## H2Cd2O3 (P-3m1)
r²SCAN+D3(BJ) results
remark: without LO-TO splitting
maximum zone-center phonon frequency (no LO-TO splitting): 3810 cm-1

## ordered Ga0.75Al0.25As (Cm)
TASK results
calculated band gap: 0.89 eV
experimental value: Ga0.75Al0.25As (alloy, F-43m): band gap 1.81 eV (film, 300 K, direct, reflectivity)

## Na2CdSiSe4 (I-42m)
MACE-MPA-0 (machine-learned potential) results
Voigt–Reuss–Hill shear modulus: 5.36 GPa
Young's modulus (Voigt–Reuss–Hill average): 15.05 GPa
C11: 30.73 GPa
C12: 24.84 GPa
C13: 11.91 GPa
C33: 84.10 GPa

## Ti2Pt2GePb (R3m)
DFT (PBEsol) results
E_f: -0.68 eV/atom

## AgCuTl2Te4 (I-4)
DFT (PBEsol) results
Voigt–Reuss–Hill shear modulus: 14.23 GPa
Young's modulus (Voigt–Reuss–Hill average): 38.45 GPa
C11: 53.84 GPa
C12: 37.62 GPa
C13: 37.27 GPa
C33: 55.65 GPa

## CsRbCdBe2O4 (Cm)
MACE-MPA-0+D3(BJ) (machine-learned potential) results
remark: without LO-TO splitting
maximum zone-center phonon frequency (no LO-TO splitting): 817 cm-1

## ZrCuGe (P4/nmm)
DFT (PBEsol) results
in-plane ρλ product: 14.14 10⁻¹⁶ Ω m²
ρ × λ parallel to the c axis: 14.85 10⁻¹⁶ Ω m²
ν_H: 0.262
polycrystalline P-wave velocity: 5.743 km/s
polycrystalline transverse sound velocity: 3.260 km/s
Debye temperature from elastic constants: 429.0 K

## stannite Ag2ZnSnS4, biaxially strained by +0.5% in the (110) plane
DFT-LDA results
E_strain: 0.311 meV atom⁻¹
half-trace of the in-plane stress tensor (compression negative): 0.554 GPa

## Ge2NiCl6 (P-3)
HSEsol results
calculated band gap: 3.31 eV

## BaEuIr2Ge6 (Amm2)
DFT (PBEsol) results
density of states N(E) averaged over approximately E_F ± 0.2 eV: 0.693 states/eV per atom
near-E_F spin polarization: 49.03 %
Voigt–Reuss–Hill shear modulus: 48.68 GPa
Young's modulus (Voigt–Reuss–Hill average): 125.4 GPa
largest on-site spin moment: 6.718 μB
ν_H: 0.288

## RbLiSe (P-6m2)
hybrid DFT (HSE06) results
calculated band gap: 3.06 eV

## SrLaAuSTe2 (Cmcm), biaxially strained by +0.8% in the (001) plane
PET-OMat-S (machine-learned potential) results
volume: 29.9 Å³ per atom